Compound & Space group & System & Theory & Remark & Result & expt. \\
\hline
Mg4La5Ag & P4/mmm & In substituting for Ag, 1 in 4 & GGA-PBEsol & - & substitution energy -0.49 eV & - \\
monoclinic CoIrV2Ge2 & Pm & point defect Pd_Ir (site 3 of 4), 1 in 8 & r²SCAN & - & computed largest E_g near the Fermi energy 0.625 eV; computed E_LUMO − E_HOMO 0.000 eV & - \\
orthorhombic MoSi3C4 & Pmm2 & point defect Ga_Si (site 2 of 2), 16.7% Ga & r²SCAN & - & density of states N(E) averaged over approximately E_F ± 0.4 eV 0.334 states/eV per atom & - \\
tetragonal NiZrGe & P4/nmm & - & rev-vdW-DF2 & doubtful: it includes the strain energy of another functional's geometry & formation energy per atom -0.78 eV atom⁻¹ & - \\
orthorhombic ZnLiCl3 & Cmc21 & freestanding sheet, 2 layers & GLLB-SC & - & direction-averaged hole mass m_h (harmonic mean) 4.654 mₑ & - \\
monoclinic Ga2S2Te & Cc & (010)-oriented surface, 13.9 Å film & HSEsol & doubtful: it includes the strain energy of another functional's geometry & E_surf 0.59 J/m² & - \\
orthorhombic Co3B & Pnma & - & PBEsol+DMFT & - & largest paramagnetic-state d-shell local moment at long times 0.542 μ_B; largest instantaneous d-shell magnetic moment 1.528 μ_B; ratio of the quasiparticle effective mass to the band mass 1.878 & - \\
Hf2Ta2CN3 & P-3m1 & V substituting for Ta, 1 in 8 & PBEsol+DMFT & - & largest paramagnetic-state d-shell local moment at long times 0.324 μ_B; largest instantaneous d-shell magnetic moment 1.767 μ_B & - \\
tetragonal Zn4Pt5Fe & P4/mmm & (110)-oriented surface, 7.9 Å film & r2SCAN+rVV10 & - & density of states N(E) averaged over approximately E_F ± 0.2 eV 0.415 states/eV per atom; spin polarization around the Fermi energy -27.64 %; max. atomic spin moment m_s 3.429 μ_B & - \\
rhombohedral AuRbCsCl & R3m & (11-20)-oriented surface, 14.4 Å film & r²SCAN & - & E_surf 0.21 J/m² & - \\
tetragonal IrHfCa & P4/nmm & (100)-oriented surface, 4.5 Å film & r²SCAN & - & mean nearest-neighbour (NN) spacing 2.626 Å; z_max − z_min of the slab's atomic positions 2.895 Å; smallest interatomic separation 2.487 Å & - \\
trigonal Pd2ZrO6 & P-31m & point defect Ag_Pd, 1 in 6 & mBEEF & doubtful: it includes the strain energy of another functional's geometry & substitution energy 3.00 eV & - \\
tetragonal CuCsF3 & I4/mcm & neutral point defect H_i, 30-atom cell, from the pure elements & PET-MAD-S 1.6 (machine-learned potential) & - & formation enthalpy 0.08 eV & - \\
orthorhombic CuLi4NCl2 & Immm & (100)-oriented surface, 3.6 Å film & r²SCAN & - & E_surf 0.73 J/m² & - \\
Hf2Zr3Se7Te3 & P1 & As substituting for Se (site 4 of 7), 1 in 14 & GAM & doubtful: it includes the strain energy of another functional's geometry & substitution energy 1.60 eV & - \\
monoclinic Mn4Sc4Si3Ge & Pm & - & r²SCAN & - & formation energy per atom -0.67 eV atom⁻¹ & - \\
triclinic Hg4Mg2Se5S & P1 & - & optB88-vdW & doubtful: it includes the strain energy of another functional's geometry & formation energy referenced to the Cm phases of MgHg2S3 and MgHg2Se3 3.567 meV atom⁻¹ & - \\
RbIn4 & I4/mmm & neutral In vacancy (5-fold site), 25-atom cell, In-rich & r²SCAN & - & formation enthalpy 1.26 eV & - \\
trigonal W2Nb2Ti3N7 & P3m1 & point defect Pb_W (site 2 of 2), 25% Pb & LDA & - & density of states N(E) averaged over approximately E_F ± 0.4 eV 0.403 states/eV per atom & - \\
two-layer pseudowollastonite (CaSiO3) & - & point defect Na_Ca (site 1 of 2), 1 in 6 & GGA-PBEsol & - & total magnetization of the cell 0.974 μ_B; max. atomic spin moment m_s 0.077 μ_B & - \\
monoclinic Ga2In2S3Se & Cm & freestanding sheet, 2 layers & r2SCAN+D3(BJ) & - & cleaving energy 0.27 J/m² & - \\
cubic MgBa2SbO6 & Fm-3m & point defect Bi_Sb, 1 in 4 & r²SCAN & doubtful & substitution energy 2.96 eV & - \\
hexagonal AlTi3 & P63/mmc & (10-10)-oriented surface, 19.7 Å film & HSE & - & computed electronic band gap 0.00 eV & bulk AlTi3 (P63/mmc): band gap 0 eV (metallic, no gap) \\
orthorhombic CoPS & Pmn21 & - & r²SCAN & - & formation energy per atom -0.63 eV atom⁻¹ & - \\
Ni7Zn & Fm-3m & Pt substituting for Ni (next to 12 Ni), 1 in 28 & WC & - & density of states N(E) averaged over approximately E_F ± 0.4 eV 1.288 states/eV per atom; spin polarization around the Fermi energy -43.77 %; max. atomic spin moment m_s 0.542 μ_B & - \\
Sc4PAsBi2 & P2/m & neutral Bi vacancy (site 2 of 2), 32-atom cell & r²SCAN & - & density of states N(E) averaged over approximately E_F ± 0.4 eV 0.363 states/eV per atom & - \\
tetragonal AuPtW & P4/nmm & (101)-oriented surface, 8.1 Å film & vdW-DF3-opt2 & - & work function 5.35 eV & - \\
monoclinic SnAg5Pd6 & P2/m & neutral point defect Pd_Ag (next to 4 Ag and 8 Pd), 24-atom cell & HISS & - & density of states N(E) averaged over approximately E_F ± 0.4 eV 0.215 states/eV per atom & - \\
trigonal Bi5Au3Sb & P31m & neutral point defect B_i, 27-atom cell, from the pure elements & r²SCAN & doubtful: it includes the strain energy of another functional's geometry & formation enthalpy 2.03 eV & - \\
RhAg2In & P4/mmm & - & WC & - & density of states N(E) averaged over approximately E_F ± 0.4 eV 0.289 states/eV per atom & - \\
CsPdBr3 & C2/c & - & GGA-PBEsol & - & mean atomic volume 33.9 Å³ per atom & - \\
MnAlTe4 & P2/m & - & HSE & - & net magnetic moment μ 0.43 μB/atom & - \\